DFT results

Calculations on CoNi2Al (space group P4/mmm) (on the lattice of CoNi2Ga) with DFT (LDA) yield an element-resolved orbital moment for the most magnetic element of 0.061 Bohr magnetons.

With DFT-PBEsol, we obtain for D03-ordered triiron aluminide (+1.5% uniaxial strain along [110]) an element-resolved orbital moment for the most magnetic element of 0.055 Bohr magnetons, a strain energy of 1.387 meV atom⁻¹ and a uniaxial stress (tension positive) of 3.036 GPa.

With DFT-r2SCAN, we obtain for SrMnP (space group #129) (at 1.5 GPa) (remark: doubtful) an element-resolved orbital moment for the most magnetic element of 0.021 Bohr magnetons.

Calculations on Mn2CoIn (space group F-43m) (+2.4% biaxial strain in the (001) plane) with DFT-PBEsol (remark: doubtful) yield an element-resolved orbital moment for the most magnetic element of 0.015 Bohr magnetons, a strain energy of 6.336 meV atom⁻¹ and an average in-plane normal stress (+ tensile, − compressive) of 2.740 GPa.

Calculations on Pt4PdNi5 (space group P4/mmm) with DFT (LDA) yield an element-resolved orbital moment for the most magnetic element of 0.014 Bohr magnetons, a Hill-averaged Poisson ratio of 0.327, an isotropic aggregate VP of 4.952 km s⁻¹, an aggregate shear-wave velocity VS of 2.513 km s⁻¹ and an elastic Debye temperature θD of 361.8 K.

With DFT (LDA), we obtain for Ti2CrIr2NiAl2 (space group P-4m2) an element-resolved orbital moment for the most magnetic element of 0.031 Bohr magnetons, a Hill-averaged Poisson ratio of 0.319, an isotropic aggregate VP of 5.830 km s⁻¹, an aggregate shear-wave velocity VS of 3.007 km s⁻¹ and an elastic Debye temperature θD of 425.5 K.

With DFT-PBEsol, we obtain for RuFe2AlC (space group #123) an element-resolved orbital moment for the most magnetic element of 0.025 Bohr magnetons, a Hill-averaged Poisson ratio of 0.199, an isotropic aggregate VP of 6.293 km s⁻¹, an aggregate shear-wave velocity VS of 3.859 km s⁻¹ and an elastic Debye temperature θD of 568.1 K.

With DFT-PBEsol, we obtain for TiOsFeAl (space group #216) (+3.6% biaxial strain in the (001) plane, other dimensions held) an element-resolved orbital moment for the most magnetic element of 0.090 Bohr magnetons, a strain energy of 47.67 meV atom⁻¹ and an average in-plane normal stress (+ tensile, − compressive) of 15.33 GPa.

With DFT-PBEsol, we obtain for MnCo2InN (space group #123) an element-resolved orbital moment for the most magnetic element of 0.021 Bohr magnetons, a Hill-averaged Poisson ratio of 0.293, an isotropic aggregate VP of 5.287 km s⁻¹, an aggregate shear-wave velocity VS of 2.862 km s⁻¹ and an elastic Debye temperature θD of 425.3 K.

With DFT-r2SCAN, we obtain for MnCdAl2 (space group #139) (on the lattice of MnGaAl2) (remark: doubtful) an element-resolved orbital moment for the most magnetic element of 0.009 Bohr magnetons.

With rVV10, we obtain for Mn3Sn (space group #225) (-1.5% uniaxial strain along [001]) (remark: not the ground state; doubtful) an element-resolved orbital moment for the most magnetic element of 0.022 Bohr magnetons, a strain energy of 0.502 meV atom⁻¹ and a uniaxial stress (tension positive) of -1.010 GPa.

Calculations on FePd2Ag (space group P4/mmm) with DFT-PBEsol yield an element-resolved orbital moment for the most magnetic element of 0.065 Bohr magnetons.